| compound | space group | method | result |
|---|---|---|---|
| NaAgTe(210) slab | Pnma | r²SCAN+rVV10 | surface energy 0.5 J/m² |
| CaCrF5 | C2/c | r²SCAN+U | largest atomic moment 2.37 μB; magnetisation 0.00 T; lead of parallel spins over the best other order -2 meV per magnetic atom |